Calculated properties

Pt3V2S8 (Pbam); DFT (r2SCAN); electron DOS effective mass: 1.5 m_e; electron effective density of states (Nc) at 300 K: 4.8e+19 cm^-3; CB1–CB2 separation: 0.00 eV; hole effective mass: 1.3 m_e; density of states effective mass of holes: 1.9 m_e; effective DOS Nv (T = 300 K): 6.4e+19 cm^-3
BaTa2F12 (P1); DFT (r2SCAN); E(VB) − E(VB−1): 0.02 eV
Ba2GdCu3O7 (Pmmm); DFT (r2SCAN) (remark: metallic, and in good metals electrons carry most of the heat); K/μ: 1.95; longitudinal speed of sound: 5.51 km s⁻¹; transverse sound velocity: 3.04 km s⁻¹; average sound velocity: 3.39 km s⁻¹; θ_Debye: 425 K; κ_min: 1.1 W/(m·K); vs lab value: Debye temperature = 374 K (calorimetric, nominal O7-δ)
HfPb3Na2S6 (C2/m, no. 12); DFT (r2SCAN); magnitude of e²qQ/h at the Hf site: 1017 MHz; highest NQR transition frequency for Hf: 218 MHz